Simulation summary

ordered Al3Te3.5Se0.5 (space group Pm), at 1 gigapascals
functional: BEEF-vdW
remark: doubtful: the average over energy may be far from the value at the Fermi level itself, and can even change the other way
density of states within about 0.4 eV of the Fermi level: 0.199 states/eV per atom

W3MoGe2Si6 (space group Pm), +3% [010] uniaxial strain
functional: rSCAN
density of states within about 0.4 eV of the Fermi level: 0.130 states/eV per atom

CoFe7B4 (space group Amm2), at 12 gigapascals
functional: OFR2
density of states within about 0.4 eV of the Fermi level: 0.750 states/eV per atom
spin polarisation near the Fermi level: -11.36 %
largest spin moment on one atom: 1.932 μB

PdNi8CuSn2 (space group P3m1)
functional: AM05
density of states within about 0.4 eV of the Fermi level: 1.254 states/eV per atom

Gd3AlO (space group P-4m2), at 6 gigapascals
functional: hybrid DFT (HSE06)
density of states within about 0.4 eV of the Fermi level: 0.400 states/eV per atom
largest spin moment on one atom: 7.087 μB

Y2V2O7 (space group Fd-3m)
functional: DFT (PBEsol)
density of states within about 0.4 eV of the Fermi level: 0.478 states/eV per atom
spin polarisation near the Fermi level: 97.81 %
largest spin moment on one atom: 1.005 μB

Zr2PtSiGe (space group I4/m)
functional: DFT (r2SCAN)
density of states within about 0.4 eV of the Fermi level: 0.427 states/eV per atom

V2WN3 (space group P3), under biaxial strain of +1% in the (0001) plane
functional: DFT (r2SCAN)
density of states within about 0.4 eV of the Fermi level: 0.619 states/eV per atom
energy relative to the unstrained cell: 3.891 meV/atom
mean in-plane stress, positive in tension: 6.468 GPa